With HISS, we obtain for Ga interstitial near the amorphous HfO2/amorphous In3GaZn2O8 interface (0.0 Å into the amorphous In3GaZn2O8 from interface 2, bonded to 4 O at charge +3, bonded to 1 Ga + 3 O at charge +1) (remark: one site in one model; shallow levels aren't counted; includes a wider rearrangement of the stack) a stable charge state across the a-In3GaZn2O8 band gap of 3 e.